compound  case  functional  remark  result
the reaction CH3NC(CH2)O* → CH3NC(CH)O* + H* on Ru(10-11)  -  r2SCAN+rVV10//rev-vdW-DF2  not checked against measurements  ΔrE for separately adsorbed species -0.16 eV
methylated amorphous SiO₂ with 2.8 Si-CH₃/nm² and 1.4 OH/nm² (model of SiOCH)  reaction aniline → NHPh* + H* (by N-H scission, opening one of the surface's Si-O bonds), 1.45 nm² cell  ωB97M-V//r2SCAN+rVV10  not checked against measurements; one patch of a glass that a learned potential made; the slab may have a lower form  E(adsorbed products) − E(separated reactants) -0.61 eV
reaction Al(CH3CH(CH2)CH3)2(acac)* → Al(CH3CH(CH2)CH3)2* + acac* on Al-terminated RuAl(100)  acac: acetylacetonate  rev-vdW-DF2  this method puts whole depositions too far uphill  ΔrE for separately adsorbed species 1.59 eV
surface reaction CCN_ads → C2_ads + N_ads on CoAl(110), Al/Co termination  -  RPBE//rev-vdW-DF2  not checked against measurements; the program warned about an electronic state  ΔrE for separately adsorbed species 0.31 eV
CCHC(C)O(ads) → CCC(C)O(ads) + H(ads) on the Mo(321) surface  -  RPBE//rev-vdW-DF2  not checked against measurements  ΔrE for separately adsorbed species 0.04 eV
elementary step NH* → H* + N* on F/Rh(111) (F precoverage 13.9 nm⁻²)  1.01 nm² cell  optB88-vdW//rev-vdW-DF2  not checked against measurements; an adsorbed atom has sunk below the surface  ΔrE for separately adsorbed species 1.33 eV
pristine (100) surface of TiN  reaction MeSO3H → O3SMe* + H* (by O-H scission, with the H going to the surface's N; MeSO3H = methanesulfonic acid), 1.16 nm² cell  RPBE//r2SCAN+rVV10  not checked against measurements; its electronic state is in doubt  E(adsorbed products) − E(separated reactants) -1.09 eV
Si(111) covered by 1 ML F (one per top Si atom)  etch step (*Si)SiF3 + *Si-F → *Si + *Si + SiF4(g) (SiF4 leaving, with a neighbour's F; once the site has reacted with 2 F2), 1.15 nm² cell  rev-vdW-DF2//r2SCAN+rVV10  not checked against measurements; an adsorbed atom starts beneath the surface  surface reaction energy before product desorption -0.54 eV
CH₃C(CH₃)O(ads) → CH₃CCH₃(ads) + O(ads) on the W(110) surface  -  optB88-vdW//rev-vdW-DF2  not checked against measurements  ΔrE for separately adsorbed species -1.11 eV
reaction Ir(cod)(Cp)* → Ir(cod)* + (Cp)* on Ir(111)  cod: 1,5-cyclooctadiene  optB88-vdW//rev-vdW-DF2  this method puts whole depositions too far uphill  ΔrE for separately adsorbed species -2.79 eV
elementary step *H₂O + *O → 2 *OH over Co(0001)  -  rev-vdW-DF2  not checked against measurements  ΔrE for separately adsorbed species -0.37 eV
reaction Al(N(CH3)2)(C2H5)* → Al(N(CH3)2)* + C2H5* on Al/Sc-terminated Al3Sc(111)  -  RPBE//rev-vdW-DF2  this method puts whole depositions too far uphill  ΔrE for separately adsorbed species 0.39 eV
reaction Al(iPr-amd)(CH3)* → Al(CH3)* + iPr-amd* on Cu(111)  iPr-amd: N,N'-diisopropylacetamidinate  optB88-vdW//rev-vdW-DF2  this method puts whole depositions too far uphill  ΔrE for separately adsorbed species 1.17 eV
reaction Co(iPr-amd)* → Co* + iPr-amd* on Co/Si-terminated CoSi2(110)  iPr-amd: N,N'-diisopropylacetamidinate  rev-vdW-DF2  this method puts whole depositions too far uphill  ΔrE for separately adsorbed species -0.39 eV
*CHCHC → *CHC + *CH on the Si-terminated (101̄2) facet of TaSi₂  -  rev-vdW-DF2  not checked against measurements; the surface itself rearranges  ΔrE for separately adsorbed species 0.27 eV
CH₂OH(a) → CH₂(a) + OH(a), RhAl(110), Al/Rh termination  -  optB88-vdW//rev-vdW-DF2  not checked against measurements  ΔrE for separately adsorbed species -0.38 eV
CHOH* dissociation to CH* + OH* on Si-terminated TiSi₂ (C54) (111)  -  RPBE//rev-vdW-DF2  not checked against measurements  ΔrE for separately adsorbed species -1.47 eV
NH₂/NH-terminated β-Si₃N₄(0001) (6.0 NH₂ nm⁻², 6.0 NH nm⁻²)  reaction N-H* + SiHCl3 → N-SiHCl2* + HCl (first ligand exchange), 1.50 nm² cell  HSE06-D3(BJ)//r2SCAN+rVV10  not checked against measurements  E_rxn (separated products vs. separated reactants) -0.32 eV; reaction energy from separated reactants to adsorbed products, before desorption -0.96 eV; product desorption energy 0.63 eV
amorphous HfO₂ surface bearing 6.7 OH groups per nm²  reaction O-H* + PH3 → O-PH2* + H2, 1.19 nm² cell  r2SCAN+rVV10  not checked against measurements; one patch of a glass that a learned potential made  E(adsorbed products) − E(separated reactants) -0.05 eV; reaction energy including product desorption, relative to the separated reactants 0.04 eV; by-product desorption energy 0.09 eV
cyclo[C(CH₂CH₃)(SiH₃)CHCHCHCH]* → cyclo[C(CH₂CH₃)(SiH₂)CHCHCHCH]* + H* on Si-terminated IrSi(011) (b < a < c)  -  rev-vdW-DF2  not checked against measurements  ΔrE for separately adsorbed species -1.47 eV